{"formula": "hexagonal PtSn", "case": "-3% uniaxial strain along [11-20]", "xc": "optB88-vdW", "mean density of states in a window of roughly ±0.2 eV centred on EF [states/eV per atom]": 0.410, "average Fermi velocity [10⁵ m/s]": 8.931, "strain energy [meV/atom]": 5.595, "uniaxial stress (tension positive) [GPa]": -2.602}